monoclinic Na2CoO3 [Cm] / r²SCAN (remark: the magnetic order is undecided) / net magnetic moment μ: 0.17 Bohr magnetons per atom
rhombohedral Cu2Cd3P10 [R3m] / GGA-PBE / net magnetic moment μ: 0.00 Bohr magnetons per atom
cubic LiGaRh4O8 [F-43m] / r²SCAN (remark: the magnetic order is undecided) / net magnetic moment μ: 0.00 Bohr magnetons per atom
orthorhombic BaAl2Si2 [Pnma] / r²SCAN / net magnetic moment μ: 0.00 Bohr magnetons per atom
TiFe2P2 [Pnma] / r²SCAN / net magnetic moment μ: 0.00 Bohr magnetons per atom
rhombohedral Cs2NaMoCl6 [R3] / r2SCAN+U+rVV10 (remark: the magnetic order is undecided) / net magnetic moment μ: 0.10 Bohr magnetons per atom
monoclinic BaAs2 [Pc] / r2SCAN+rVV10 / net magnetic moment μ: 0.00 Bohr magnetons per atom
Y2Te3 [P-4m2] / r²SCAN / net magnetic moment μ: 0.00 Bohr magnetons per atom
hexagonal GeH3AsO6 [P63] / r2SCAN+rVV10 / net magnetic moment μ: 0.00 Bohr magnetons per atom
BaCdSn [P-62m] / r²SCAN / net magnetic moment μ: 0.00 Bohr magnetons per atom
orthorhombic Cs4AsI [Pmc21] / r2SCAN+rVV10 / net magnetic moment μ: 0.00 Bohr magnetons per atom
tetragonal Sr2RhH5 [P4/nmm] / GGA-PBE / net magnetic moment μ: 0.00 Bohr magnetons per atom
ZrVNiB6 [Pmma] / r²SCAN / net magnetic moment μ: 0.00 Bohr magnetons per atom
orthorhombic SmZn3 [Cmcm] / GGA-PBE (remark: 4f moments left out) / net magnetic moment μ: 0.00 Bohr magnetons per atom
hexagonal NaC6 [P6/mmm] / r2SCAN+rVV10 / net magnetic moment μ: 0.00 Bohr magnetons per atom
hexagonal cesium lead tribromide (CsPbBr3) [P63mc] / HSEsol / net magnetic moment μ: 0.00 Bohr magnetons per atom
thortveitite-type scandium digermanate / GGA-PBE / net magnetic moment μ: 0.00 Bohr magnetons per atom
monoclinic NaNb3O6 [C2/m] / r²SCAN / net magnetic moment μ: 0.00 Bohr magnetons per atom
triclinic Fe3O2F5 [P-1] / r2SCAN+U / net magnetic moment μ: 0.00 Bohr magnetons per atom
Na3Ni3SnO8 [C2/m] / r2SCAN+U (remark: the magnetic order is undecided) / net magnetic moment μ: 0.07 Bohr magnetons per atom
hexagonal Na6GeAs [P-6m2] / GGA-PBE / net magnetic moment μ: 0.00 Bohr magnetons per atom
orthorhombic CaRh2SiB [Cmcm] / r²SCAN / net magnetic moment μ: 0.00 Bohr magnetons per atom
tetragonal lutetium oxide chloride (LuOCl) [P4/nmm] / r2SCAN+D4 / net magnetic moment μ: 0.00 Bohr magnetons per atom
CaBe2Ge2-type LaNi2As2 / r²SCAN / net magnetic moment μ: 0.00 Bohr magnetons per atom